Calculated properties

Formula, Space group, Case, Functional, Remark, Result
AsInS2, R3m, -, PET-OMAD-S (machine-learned potential), doubtful: it relaxed to a cell whose proportions differ from the given one's by over 8%, formation energy -0.2 eV atom⁻¹
Ca2ZrPt7P3, I-4m2, -, r²SCAN+SOC, -, electronic density of states near the Fermi level (within about 0.4 eV) 0.335 states/eV per atom
intermetallic MoNi5, P-62m, at p = 20 GPa, r2SCAN, -, lattice constant a 4.266 angstrom; c-axis length 3.974 angstrom; ρ 10.32 g/cm^3; mean nearest-neighbour distance 2.430 angstrom; distance from molybdenum to the closest atom in its first coordination shell 2.463 angstrom; distance from molybdenum to the furthest atom in its first coordination sphere 2.474 angstrom
intermetallic Mn3Fe2Pd, P3m1, at the lattice parameters of Mn3Fe2Ni, revTPSS, "doubtful: a control may not isolate what it is meant to, or may not be quite as described", electronic density of states near the Fermi level (within about 0.2 eV) 1.444 states/eV per atom; spin polarization ratio near the Fermi energy 8.06 %; maximum local spin moment 2.913 μ_B
K2CdSiTe4, I-42m, -, r2SCAN, -, formation energy -0.8 eV atom⁻¹
Hf3TiSe7Te, P3m1, -, PBEsol+DMFT, -, largest lasting magnetic moment of any d shell in the paramagnetic regime 0.077 μ_B; largest equal-time local magnetic moment of any d shell 1.497 μ_B; quasiparticle mass enhancement 1/Z 1.125
beta-BaHfP2O8, -, -, r2SCAN, doubtful: two programs disagree under PBEsol, c-axis length 7.490 angstrom
NbCo3Ge2 (niobium cobalt germanide), P4/mmm, -, PBEsol, -, average volume per atom 12 Å3/atom
Pd3Sn7, Im-3m, -, mBEEF, -, formation energy -0.3 eV atom⁻¹
NiMoSb2 (nickel molybdenum antimonide), P63/mmc, -, BEEF-vdW, -, average volume per atom 19 Å3/atom
scandium dioxide, C2/m, biaxially strained by +1.2% in the (001) plane, PBEsol, -, calculated bandgap energy 3.4 eV
Ti4N3, I4/mmm, -, LAK, -, average volume per atom 11 Å3/atom